| crystal | system | theory | remark | activation barrier from reactants adsorbed at infinite separation [eV] |
|---|---|---|---|---|
| reaction HI* + F* → HF* + I* on Ir(111) precovered with 13.6 F per nm² | 1.03 nm² surface supercell | rev-vdW-DF2 | this method missed its lab check on clean surfaces' barriers; an adsorbed state may be short-lived; the path may rise further; only an estimate, as no saddle converged; the top lies below the separated reactants or products | -0.08 |
| surface step CH₃C(O)CHC(CH₂)O* + O* → CH₂C(O)CHC(CH₂)O* + OH* on the (100) face of rhodium | - | r²SCAN+rVV10//rev-vdW-DF2 | the same calculation in rev-vdW-DF2 missed its lab check; a lower path, on which other bonds change too, may exist | 1.01 |
| reaction H₂O₂* + Cl* → OOH* + HCl* on Mo(110) precovered with 8.9 Cl per nm² | 1.12 nm² surface supercell | RPBE//rev-vdW-DF2 | an adsorbed state may be short-lived; only a state on top of the layer, and a chemisorbed one may have been missed; the saddle has no imaginary mode on a rigid slab; the layer rearranges into a higher form than its reference, and a lower one may exist; a reactant or product has no intact minimum | 0.99 |
| the reaction Ru(C2H5)Cp(CO)2* + O* → Ru(C2H5)(CO)2* + cyclo[CH(O)CHCHCHCH]* on Ru(10-11) | - | r²SCAN+rVV10//rev-vdW-DF2 | the same calculation in rev-vdW-DF2 missed its lab check; the saddle is only one stage's, and another may be higher; the barrier may be far too high, as the path may not begin at the reactant's lowest pose; DFT didn't follow the whole path | 1.43 |
| O*-assisted conversion of Pt(acac)2* to Pt(CH₃C(O)CHC(CH₂)O)(acac)* + OH* on Pt(111) | acac: acetylacetonate | optB88-vdW//rev-vdW-DF2 | the same calculation in rev-vdW-DF2 missed its lab check; the barrier may be too low, as DFT didn't follow the whole path | 0.89 |
| RuF* + H* → Ru* + HF* on RuAl(110) (mixed Al/Ru termination) | - | rev-vdW-DF2 | this method missed its lab check; the saddle is only one stage's, and another may be higher; DFT didn't follow the whole path | 1.67 |
| reaction AlI* + H* → Al* + HI* on Al/Cu-terminated θ-CuAl2(101) | - | r²SCAN+rVV10//rev-vdW-DF2 | the same calculation in rev-vdW-DF2 missed its lab check; only an estimate, as no saddle converged | 2.04 |
| MoBr₄(a) + H(a) → MoBr₃(a) + HBr(a) step on a β-Mo₂N(001) slab with both Mo and N in the terminating layer | - | r²SCAN+rVV10//rev-vdW-DF2 | the same calculation in rev-vdW-DF2 missed its lab check; may include the slab's own magnetism; the program warned about an electronic state; close to its periodic image, so may depend on the cell's size; a much lower path may exist; the path's real top is probably higher; probably too high; only an estimate, as no saddle converged; a reactant or product has no intact minimum | 3.09 |
| reaction Rh(acac)2* + H* → Rh(acac)* + Hacac* on Al/Rh-terminated RhAl(110) | Hacac: acetylacetone (enol), acac: acetylacetonate | optB88-vdW//rev-vdW-DF2 | the same calculation in rev-vdW-DF2 missed its lab check; the saddle is only one stage's, and another may be higher; a lower path, on which other bonds change too, may exist; the barrier may be far too high, as the path may not begin at the reactant's lowest pose; DFT didn't follow the whole path | 1.66 |
| reaction Cu(C2H5)* + H* → Cu* + C2H6* on Al/Cu-terminated η2-CuAl(001) (axes b < c < a) | - | r²SCAN+rVV10//rev-vdW-DF2 | the same calculation in rev-vdW-DF2 missed its lab check; a lower minimum lies just before the saddle | 1.06 |
| reaction Ti(N(CH3)2)2Cl2* + Si* → Ti(N(CH3)2)2Cl* + SiCl* on Si-terminated C49-TiSi2(021) (axes a < c < b) | - | optB88-vdW//rev-vdW-DF2 | the same calculation in rev-vdW-DF2 missed its lab check | 0.58 |
| reaction Al(N(CH3)2)3* + ZrCp2Cl2* → Al(N(CH3)2)3Cl* + ZrCp2Cl* on Al-terminated D023-ZrAl3(110) | - | r²SCAN+rVV10//rev-vdW-DF2 | the same calculation in rev-vdW-DF2 missed its lab check | 1.28 |
| surface reaction H₂* + F* → HF* + H* on the Hf/N-terminated HfN(100) surface | - | r²SCAN+rVV10//rev-vdW-DF2 | the same calculation in rev-vdW-DF2 missed its lab check; freeing the products takes more than this barrier; only an estimate, as no saddle converged; a reactant or product has no intact minimum | 1.62 |
| the reaction Al(CH3)3Cl* + NiCl* → Al(CH3)2Cl* + Ni(CH3)Cl* on Al-terminated Ni2Al3(10-11) | - | RPBE//rev-vdW-DF2 | the barrier may be far too high, as the path may not begin at the reactant's lowest pose; only an estimate, as no saddle converged | 2.05 |
| the reaction Zr(CH3O)(MeCp)2(CH3)* + H* → Zr(MeCp)2(CH3)* + CH3OH* on Si-terminated ZrSi2(021) (axes c < a < b) | - | rev-vdW-DF2 | this method missed its lab check; only an estimate, as no saddle converged | 2.07 |